| Formula | Symmetry | System | Method | Remark | Result |
|---|---|---|---|---|---|
| Cs2CoS2F | P-3m1 | neutral Co-on-S antisite, 24-atom cell, from the pure elements | DFT-PBEsol | doubtful | E_f 2.70 eV |
| ordered Ge1.5Si2.5C3 | Cm | neutral silicon-on-germanium antisite (Si_Ge) (next to 2 C), pure-element reservoirs, 42-atom supercell | PET-MAD-S 1.6 (machine-learned potential) | - | E_f -0.63 eV |
| NiO2 (nickel oxide) | R-3m | 2D slab, 1 layer thick | TASK | - | conduction-band effective mass 1.08 mₑ |
| CaAu2Al | R-3m | - | DFT-PBEsol | - | cell volume per atom 21.0 Å3/atom |